According to HSE06, the neutral O interstitial in rhombohedral Ga<sub>3</sub>NP<sub>2</sub> (R3) (24-atom supercell) has a calculated largest gap near E<sub>F</sub> of 0.657 eV and a calculated gap between the highest occupied and lowest unoccupied levels of 0.657 eV.